Task: estimate the transition-state theory on HSE06-D3(BJ)//r2SCAN+rVV10 result for the reaction O-H* + CoCp2 → O-Co(C5H5)* + CpH (CoCp2 = bis(cyclopentadienyl)cobalt) at a full inhibitor layer of acetic acid (bound by AcOH + OH* → C2H3O2* + H2O; 0.7 per nm²) on methyl-terminated amorphous SiO2 with residual OH (2.8 Si-CH3 and 1.4 OH per nm²), a model of SiOCH (1.45 nm² cell, gas at 10 Pa) (remark: not checked against measurements; from a constrained structure, not a true saddle; one patch of a glass that a learned potential made; the slab may have a lower form; the true top may be higher; with estimated vibrations).
Answer: activation energy of the reaction from the adsorbed state, from the local Arrhenius slope at 250 °C 1.59 eV, log10(k/s⁻¹) from the adsorbed state at 250 °C -3.2, log10(k_rev/s⁻¹) at 250 °C 9.1 and log10 of the reaction probability at 250 °C -14.5

Task: estimate the transition-state theory on ωB97M-V//r2SCAN+rVV10 result for the reaction N-H* + Hf(OiPr)4 → N-Hf(OiPr)3* + iPrOH (Hf(OiPr)4 = tetraisopropoxohafnium) at a full inhibitor layer of acetylacetone (enol) (bound by Hacac + NH2* → C5H7O2* + NH3; 3.4 per nm²), less one molecule per cell, on a-Si3N4 surface bearing 4.3 NH2 groups and 4.3 NH groups per nm² (1.16 nm² cell, gas at 10 Pa) (remark: not checked against measurements; crowded by its periodic images; from a constrained structure, not a true saddle; its edge-sharing tetrahedra may be unusually reactive; one patch of a glass that a learned potential made; the slab has a lower form; with estimated vibrations).
Answer: activation energy of the reaction from the adsorbed state, from the local Arrhenius slope at 250 °C 2.48 eV and log10(k/s⁻¹) from the adsorbed state at 250 °C -10.8